At the HSE level, orthorhombic MoW6 (Fmmm, No. 69) shows a DOS within ~0.4 eV of E_F of 0.344 states/eV per atom. At the GGA-PBEsol level, the orthorhombic AlZnNO(100) surface (Pca21, No. 29) (11.0 Å thick) shows a surface energy per unit area of 1.63 J/m^2. At the r²SCAN+D3(BJ) level, a sheet of Pt4S5Te3 (Pm) (2 layers) shows a DOS within ~0.2 eV of E_F of 0.128 states/eV per atom. According to GGA-PBEsol, the neutral tantalum vacancy in cubic Ni3Ta (Pm-3n, No. 223) (Ni-rich limit, 32-atom supercell) has an energy of formation of 3.20 eV. At the r²SCAN level, an antimony-on-molybdenum substitution in orthorhombic MoCaO3 (Pnma, No. 62) (on 1 of 8 sublattice sites) shows a lattice parameter a of 5.610 angstrom, a cell parameter along the b axis of 7.769 angstrom, a c-axis lattice parameter of 5.426 angstrom, a mean dopant-site bond length (CN = 6) of 2.016 angstrom and a change in cell volume per atom of 0.766 %. At the BEEF-vdW level, an indium-on-tin substitution in tetragonal Hg3SnSe4 (I-42m, No. 121) (on 1 of 4 sublattice sites) shows a substitutional energy of -0.45 eV. According to r²SCAN, a tin-on-phosphorus substitution (next to 4 In) in rhombohedral Ga4In3P4As3 (R3m, No. 160) (on 1 of 12 sublattice sites) (remark: doubtful: the moment doesn't fit the electron count, so bands are partly filled on this k-mesh) has a calculated energy gap between occupied and unoccupied states of 0.000 eV. According to r²SCAN+D3(BJ)-ATM, CdI2 (R-3m) has an electron effective mass m* of 0.60 m0. At the optB88-vdW level, AuTlBr4 (C2/m) shows a calculated maximum gap around the Fermi energy of 1.942 eV and a calculated energy gap between occupied and unoccupied states of 0.793 eV. According to BLYP, Ti6C3O2 (C2/m) has an enthalpy of formation of -1.70 eV/atom. According to HSE, cubic Gd2BaO4 (Fd-3m, No. 227) has a calculated maximum gap around the Fermi energy of 4.480 eV, a calculated energy gap between occupied and unoccupied states of 4.480 eV and a highest spin moment of any atom of 6.840 μB. At the EV93 level, the hexagonal SnCu2Sr(11-20) surface (P63/mmc, No. 194) (8.8 Å thick) shows a WF of 3.18 eV. According to r²SCAN, the tetragonal Al3Rh2Nb(110) surface (P4/mmm, No. 123) (10.4 Å thick) has a DOS within ~0.2 eV of E_F of 0.561 states/eV per atom. At the GGA-PBEsol level, a cadmium-on-palladium substitution in rhombohedral Sn2AuPd3Sb6 (R-3, No. 148) (on 1 of 6 sublattice sites) shows a DOS within ~0.4 eV of E_F of 0.457 states/eV per atom. According to LDA, the hexagonal Co3IrNb2(10-10) surface (P63/mmc, No. 194) (8.2 Å thick) has a WF of 4.18 eV. According to HSE, a neutral O vacancy (site 1 of 2) in Sr2AlNbO6 (I4/m) (40-atom cell, from the pure elements) (remark: doubtful: it includes the strain energy of another functional's geometry) has an energy of formation of 6.61 eV. At the r²SCAN+rVV10 level, the cubic WO2(110) surface (Fm-3m, No. 225) (6.9 Å thick) shows a WF of 4.17 eV. When WO2 (P21/c) is measured, the work function is 4.95 eV. At the rVV10 level, an antimony-on-tellurium substitution in monoclinic ReMo2S5Te (Cm, No. 8) (on 1 of 4 sublattice sites) shows a substitutional energy of -0.18 eV. According to r²SCAN, the L10 CdPd(110) surface (10.6 Å thick) has a DOS within ~0.2 eV of E_F of 0.328 states/eV per atom. At the PBEsol+DMFT level, a vanadium-on-platinum substitution in rhombohedral PtSSe (R-3m, No. 166) (on 1 of 8 sublattice sites) shows a largest long-lived d-shell local moment in the paramagnetic state of 2.701 μB and a largest instantaneous d-shell magnetic moment of 3.005 μB. At the HSE level, monoclinic LuHOSe (P21/m, No. 11) shows a calculated bandgap of 3.18 eV. At the r²SCAN+D3(BJ) level, a zinc-on-gallium substitution (site 1 of 5) in trigonal Ga5InPSb5 (P3m1, No. 156) (on 1 of 20 sublattice sites) (remark: doubtful: the moment doesn't fit the electron count, so bands are partly filled on this k-mesh) shows a net spin magnetisation per cell of 0.736 μB and a highest spin moment of any atom of 0.056 μB. At the r²SCAN level, monoclinic ordered Ga2.5Al0.5N2As (Cm, No. 8) shows a lattice parameter a of 12.83 angstrom, a cell parameter along the b axis of 3.441 angstrom and a c-axis lattice parameter of 8.162 angstrom. At the MS-PBEl level, the rhombohedral Zr3O2(10-11) surface (R-3c, No. 167) (9.2 Å thick) shows a WF of 2.74 eV.